Computed values

Compound & Symmetry & Functional & Result \\
\hline
Cs3Ce2AcS6 & C2/m, no. 12 & r2SCAN+rVV10 & volume per atom 33 Å³ per atom \\
Ca2Pt6Ge & C2/m, no. 12 & r2SCAN & free-carrier plasma frequency 3.47 eV; rms band velocity at the Fermi level 4.95 ×10⁵ m/s; ρ0λ product 21.3 ×10⁻¹⁶ Ω m²; smallest principal plasma frequency 2.64 eV; ħω_p (max) 4.04 eV; product of bulk resistivity and mean free path (ρ0λ) along the optimal axis 16.4 ×10⁻¹⁶ Ω m² \\
Y2PdGa & Amm2, no. 38 & r2SCAN & bare Drude plasma energy 3.03 eV; lowest principal unscreened plasma frequency 2.12 eV; energy of the lowest plasmon mode 13.03 eV; −Re(ε)/Im(ε) at a wavelength of 633 nm 0.17; αs (opaque sample) 42 %; VLT (10 nm film) 33 % \\
barium amide & I41/amd, no. 141 & r2SCAN & electron effective mass for density of states calculations 0.49 m₀; NC (300 K) 8.7e+18 cm^-3; spacing of the two lowest CBs 1.76 eV; hole effective mass 1.2 m₀; hole density-of-states effective mass 8.0 m₀; valence-band effective DOS at 300 K 5.7e+20 cm^-3 \\
C4H4BrCsN2O3 & P21/c, no. 14 & r2SCAN+rVV10 & electron effective mass for density of states calculations 10 m₀; NC (300 K) 8.4e+20 cm^-3; spacing of the two lowest CBs 0.00 eV; hole effective mass 16 m₀; hole density-of-states effective mass 9.9 m₀; valence-band effective DOS at 300 K 7.8e+20 cm^-3 \\
V2Co9Zn & P4/mmm, no. 123 & r2SCAN & formation energy per atom 0.0 eV atom⁻¹ \\
Y2NiCu3Ga4 & P-4m2, no. 115 & r2SCAN & optical absorption per unit volume of a small spherical particle in water between 400 and 700 nm 25 μm²/μm³; optical absorption per unit volume of a small spherical particle in water between 700 and 1350 nm 4.7 μm²/μm³ \\
ZnGa4Sn & P6/mmm, no. 191 & r2SCAN & ρλ along the worst axis 12.4 ×10⁻¹⁶ Ω m² \\
BaCa2ZnO4 & Cmcm, no. 63 & r2SCAN shifted to the HSE06 gap & index of refraction along a at a wavelength of 589 nm 1.93; n (E ∥ b, λ = 589 nm) 1.93; refractive index at 589 nm for light polarized along c 1.91 \\
HfTiAg2Ge4 & P4mm, no. 99 & r2SCAN & L* 81; a* 0.00; color parameter b* 4; C* (CIELAB color) 4 \\
Hf3Rh5 & Cmmm, no. 65 & r2SCAN & Hf 5d orbital occupancy per atom 2.8; DOS-weighted average of E − EF over occupied Hf 5d states -3.12 eV; Rh 4d orbital occupancy per atom 8.3; DOS-weighted average of E − EF over occupied Rh 4d states -2.79 eV \\
LiNb(PO4)2 & C2/m, no. 12 & r2SCAN & mean Bader atomic volume of lithium 4.0 Å3; mean Bader atomic volume of niobium 8.8 Å3; mean Bader atomic volume of phosphorus 2.8 Å3; mean Bader atomic volume of oxygen 17.4 Å3 \\
CsTlSiSeS2 & C2/m, no. 12 & HSE06 & calculated E_gap 3.1 eV \\
Zr2V2SnSi & P4mm, no. 99 & r2SCAN & N(EF) including spin-orbit coupling 0.45 per eV per atom \\
thallium thiocyanate & Pbcm, no. 57 & r2SCAN + SOC & magnitude of the valence-band spin splitting 0.00 meV; valence-band spin-splitting coefficient α 0.00 eV Å; conduction-band spin splitting 0.00 meV; spin-splitting strength α in the conduction band 0.00 eV Å \\
AuOsBr6 & C2/m, no. 12 & r2SCAN+rVV10 & me* (2° from [101]) 0.79 m₀; electron effective mass along [010] 6.7 m₀; electron effective mass along [10−1] 31 m₀ \\